Compound  Case  Theory  Remark  Transition level above valence band of amorphous In2O3 (+1/0) [eV]  Transition level below conduction band of amorphous In2O3 (+1/0) [eV]  Transition level above valence band of amorphous HfO2 (+1/0) [eV]  Transition level below conduction band of amorphous HfO2 (+1/0) [eV]
interstitial O near the a-HfO₂/a-In₂O₃ interface  in amorphous HfO₂, 0.3 Å away from interface 2, relaxed coordination 1 × Hf + 2 × O in charge state +2 and 3 × Hf in charge state -2  HSE06  one site in one model; a metastable level; the glass itself may hold the carrier; this method missed its lab check  0.33  1.71  0.33  5.23